Computed values

Compound & Space group & System & Theory & Remark & Result \\
\hline
Ti8CuNi2Pt & I4/mmm & - & DFT-LDA & doubtful: it includes the strain energy of another functional's geometry & enthalpy of formation -0.35 eV/atom \\
ordered PtSe1.5Te0.5 & No. 1 & neutral V_Pt defect (next to 3 Se and 3 Te), 36-atom supercell, referenced to the pure elements & MACE-MPA-0 (machine-learned potential) & doubtful: it includes the strain energy of another functional's geometry & defect formation energy 1.98 eV \\
intermetallic MnZn12 & No. 204 & - & MVS & - & magnetic moment per atom 0.26 Bohr magnetons per atom \\
A15 Ti3Au & - & Ir_Au defect, 1-in-8 replacement & OFR2 & doubtful: it includes the strain energy of another functional's geometry & substitution energy E_sub -0.87 eV \\
(10-10)-oriented Nb2Ni3Si Laves phase surface & - & 12.5 Å thick & GGA-PBEsol & - & density of electronic states g(E) within roughly 0.2 eV on either side of the Fermi level 1.381 states/eV per atom \\
D03 Fe3Ge & - & Ni_Ge defect, 1-in-8 replacement & r2SCAN+rVV10 & - & substitution energy E_sub 0.21 eV \\
In4Au3SnBi & P3m1 & Zn substituting for In (site 4 of 4), 1 in 16 & PET-MAD-S 1.6 (machine-learned potential) & - & substitution energy E_sub 0.29 eV \\
molybdenum aluminum carbide Mo3Al2C & No. 213 & Cd_Mo defect, 1-in-12 replacement & WC & doubtful: it includes the strain energy of another functional's geometry & substitution energy E_sub 2.01 eV \\
ordered Sc0.25In0.5Al0.25N & No. 38 & neutral V_In defect, 32-atom supercell, referenced to the pure elements & MS0 & doubtful: it includes the strain energy of another functional's geometry & defect formation energy 5.10 eV \\
ordered MgHf1.5Zr0.5In & No. 69 & - & PET-OMat-S (machine-learned potential) & - & vt (polycrystal) 2.256 km/s; Debye temperature ΘD from the average sound velocity 269.0 K \\
CeSF & P4/nmm & (001) surface, 13.8 Å film & HSE & doubtful & E_vac − E_CBM 4.98 eV \\
B2 VRu & No. 221 & In_V defect, doped with 12.5% indium & GGA-PBEsol & - & density of electronic states g(E) within roughly 0.4 eV on either side of the Fermi level 1.347 states/eV per atom; spin polarisation near the Fermi level 20.14 %; net spin magnetic moment per cell 2.997 Bohr magnetons; largest single-site spin moment (m_max) 0.482 Bohr magnetons \\